Within DFT-PBEsol, the (100) surface of Au3Ag8 (C2/m) (4.4 Å film) is found to have a work function Φ of 4.61 eV. Within DFT-PBEsol, cubic intermetallic MoCoGa (F4̄3m) is found to have a polycrystalline longitudinal elastic wave velocity vl of 6.183 km s⁻¹, a transverse acoustic velocity vT in polycrystalline form of 3.321 km s⁻¹ and a θD from the mean sound velocity of 454.8 K. The (10-10) surface of Mg2Ni3As (P63/mmc) (8.6 Å film) was studied in PET-OMat-S (machine-learned potential), where its surface energy per unit area equals 1.40 J/m^2. The (001) surface of Ta2MoGe2Si4 (C2) (13.2 Å film) was studied in DFT-HSE06 (remark: doubtful: it includes the strain energy of another functional's geometry), where its surface energy per unit area equals 2.14 J/m^2.